## BiFe<sub>2</sub>O<sub>6</sub>Sb (Cmc2<sub>1</sub>), transition: Néel
HSE06 fit to orders results
mean-field Néel temperature T_N from HSE06 energy mapping: 566 K
Weiss temperature θ from exchange constants fitted to HSE06 spin-configuration energies: -660 K
width of the magnon spectrum from mapping HSE06 energies of magnetic orders onto a spin model: 59 meV
magnon velocity from HSE06 energy mapping: 23.8 km/s

## LiAl(SeO4)2 (C2), (001) surface
DFT (r2SCAN) results
IP: 7.74 eV

## (110) HfZn surface (Pm-3m)
DFT (r2SCAN) results
surface energy σ: 1.95 J/m2

## AsNiTa (Pnma)
DFT (r2SCAN) results
V/N: 14.0 Å^3/atom

## Na<sub>2</sub>O<sub>6</sub>OsSn (P2<sub>1</sub>/c)
DFT (r2SCAN) results
modulus of elasticity in shear: 85 GPa
Young modulus: 213 GPa

## P<sub>5</sub>SiTi<sub>2</sub>V (P4/nmm)
r2SCAN+rVV10 results
V/N: 13.1 Å^3/atom

## Te<sub>5</sub>Ti<sub>4</sub> (C2/m)
r2SCAN+rVV10 results
V/N: 24.8 Å^3/atom

## Cu3VO5 (P2/m)
r2SCAN+U results
V/N: 10.4 Å^3/atom

## O<sub>6</sub>Rh<sub>3</sub>Sc (P2<sub>1</sub>/c)
DFT (r2SCAN) results
E<sub>form</sub>: -1.61 eV/atom

## CoIr<sub>2</sub>S<sub>5</sub> (C2/c)
HSE06+D3 results
remark: the magnetic order is undecided
net magnetization: 0.12 μB per atom

## C<sub>2</sub>Sr<sub>5</sub>Te (Cm)
DFT (r2SCAN) results
density ρ: 3.20 g/cm3
E<sub>compound</sub> − E<sub>competing</sub> phases: 68 meV atom⁻¹
cohesive energy E<sub>c</sub>: 3.82 eV/atom
density of states at the Fermi level: 0.26 per eV per atom

## CoNi<sub>2</sub>PZr (I4/mmm)
r2SCAN+rVV10 results
net magnetization: 0.00 μB per atom

## Ge<sub>7</sub>Zr (Imma)
DFT (r2SCAN) results
net magnetization: 0.00 μB per atom

## CoGa<sub>3</sub>Pd<sub>4</sub> (Pbam)
DFT (r2SCAN) results
density ρ: 10.16 g/cm3
E<sub>compound</sub> − E<sub>competing</sub> phases: 86 meV atom⁻¹
cohesive energy E<sub>c</sub>: 4.19 eV/atom
density of states at the Fermi level: 0.35 per eV per atom

## BaSSe<sub>2</sub>Zr (Pnma)
DD-RSH-CAM with spin-orbit coupling results
computed DD-RSH-CAM minimum direct gap minus fundamental gap: 0.00 eV

## BaZn4O5 (P21)
DFT (r2SCAN) results
density ρ: 5.84 g/cm3
E<sub>compound</sub> − E<sub>competing</sub> phases: 29 meV atom⁻¹
cohesive energy E<sub>c</sub>: 4.05 eV/atom